DFT results

Calculations on a substrate-free film of 2 cation layers cut parallel to (0001) from a wurtzite-type AlN crystal (P63mc) (2×2 cell, with 3 × (OH⁻ added on the positive face and H⁺ added on the negative face) per 33 Å² cell, faces named by its polarization as cut) with r2SCAN+rVV10 (remark: not checked against measurements; the film left that phase as it relaxed, and what it became depends on the search; the phase may yet survive in DFT) yield an average M–N_3c bond length on the negative polar face of 1.80 Å, an average Bader charge of 3-fold cation-coordinated nitrogen at the negatively polarized surface of -2.35 e, an avg. NH–cation bond length (CN 3, negative polar face) of 1.91 Å and an average QTAIM charge of NH with 3 cation neighbors at the surface with negative polarization charge of -1.63 e.